Simulation summary

| Compound | System | Theory | Δμ_⊥ per cell (initial surface → TS, outward positive) [e Å] | Hirshfeld (stockholder) charge of the reacting silicon atom in the activated complex [e] | Hirshfeld (stockholder) charge of the reacting germanium atom in the activated complex [e] | Hirshfeld (stockholder) charge of the reacting hydrogen atom in the activated complex [e] | Δμ_⊥ per cell (outward positive, post-step minus pre-step surface, any gas product gone) [e Å] |
|---|---|---|---|---|---|---|---|
| H-terminated Si(111) (one H per surface Si atom) | etch step (*Si)GeHCl2 → *SiH + GeCl2(g) (GeCl2 leaving), A_cell = 1.15 nm² | r²SCAN+rVV10 | -0.11 | 0.07 | 0.22 | -0.08 | 0.31 |